Mg2C2AsN3 (C2)
functional: r2SCAN
high-frequency dielectric constant ε_∞: 3.85
frequency of the lowest-lying optical mode: 1 cm^-1
top of the phonon spectrum at Γ with the LO–TO correction applied: 2392 cm^-1
total width of the hyperbolic bands: 232 cm^-1